{"formula": "Fe8Mn4NiPt", "sg": "C2", "xc": "MACE-MPA-0 (machine-learned potential)", "remark": "without LO-TO splitting", "top zone-centre optical mode [1/cm]": 247}